Computed values

With hybrid DFT (HSE06), we obtain for Bi substituting for Ti (site 3 of 3) in Ti3SiO8 (Pm) (1 in 6) a lattice constant a of 5.708 Å, a lattice constant b of 3.672 Å, a lattice constant c of 8.923 Å, a mean distance from the doped site to its 5 nearest neighbours of 2.136 Å and a change in volume per atom of 1.721 %. With hybrid DFT (HSE06), we obtain for Ti2GeO6 (P42/mnm) a lattice constant a of 4.522 Å, a lattice constant c of 8.779 Å, a density of 4.890 g/cm³, a mean distance to the nearest neighbour of 1.900 Å and a shortest distance between two atoms of 1.878 Å. With hybrid DFT (HSE06), we obtain for a Cl-on-O substitution (ClO) (site 3 of 3) in double perovskite lanthanum zinc titanate (1 in every 24 substituted) a lattice constant a of 5.594 Å, a lattice constant b of 5.807 Å, a lattice constant c of 9.691 Å, a mean distance from the doped site to its 2 nearest neighbours of 2.360 Å and a change in volume per atom of 4.051 %. With DFT-PBEsol, we obtain for Be substituting for In in zinc-blende InP (F-43m) (1 in 16) a lattice constant a of 5.812 Å, a mean distance from the doped site to its 4 nearest neighbours of 2.215 Å and a change in volume per atom of -3.309 %. Calculations on a W-on-Nb substitution (WNb) in TiNbCo4Ag2 (P-4m2) (1 in every 4 substituted) with DFT (r2SCAN) (remark: doubtful) yield a lattice constant a of 3.709 Å, a lattice constant c of 7.831 Å, a mean distance from the doped site to its 12 nearest neighbours of 2.661 Å and a change in volume per atom of -0.043 %. Calculations on a Bi-on-Hf substitution (BiHf) in Ca2HfO4 (Pbam) (1 in every 4 substituted) with DFT (r2SCAN) yield a lattice constant a of 5.743 Å, a lattice constant b of 9.872 Å, a lattice constant c of 3.307 Å, a mean distance from the doped site to its 6 nearest neighbours of 2.243 Å and a change in volume per atom of 2.200 %. With r2SCAN+rVV10, we obtain for Mo2S3Se (P-6m2) a lattice constant a of 3.204 Å and a lattice constant c of 25.21 Å. With DFT (r2SCAN), we obtain for a Sr-on-La substitution (SrLa) (10-fold site) in La3Ir2 (R-3) (doped with 11.1% strontium) a lattice constant a of 9.006 Å, a lattice constant c of 17.28 Å, a mean distance from the doped site to its 10 nearest neighbours of 3.344 Å and a change in volume per atom of 0.731 %. With DFT (r2SCAN), we obtain for La2PtNiZn4 (Amm2) a lattice constant a of 7.579 Å, a lattice constant b of 4.123 Å, a lattice constant c of 9.925 Å, a density of 8.493 g/cm³, a mean distance to the nearest neighbour of 2.607 Å and a mean distance from La to its nearest neighbour of 2.731 Å. Calculations on AgSn5 (Fmmm) with DFT-PBEsol yield a lattice constant a of 9.539 Å, a lattice constant b of 9.547 Å and a lattice constant c of 13.58 Å. Calculations on a Zr-on-Hf substitution (ZrHf) (site 2 of 2) in ordered HfPtS1.5Se2.5 (P3m1) (1 in every 8 substituted) with r2SCAN+D3(BJ) yield a lattice constant a of 3.676 Å, a lattice constant c of 23.00 Å, a mean distance from the doped site to its 6 nearest neighbours of 2.620 Å and a change in volume per atom of -0.028 %. With DFT (r2SCAN), we obtain for Sn5SSe4 (I4/mmm) a lattice constant a of 4.225 Å, a lattice constant c of 29.87 Å, a density of 5.863 g/cm³, a mean distance to the nearest neighbour of 2.955 Å and a shortest distance between two atoms of 2.900 Å.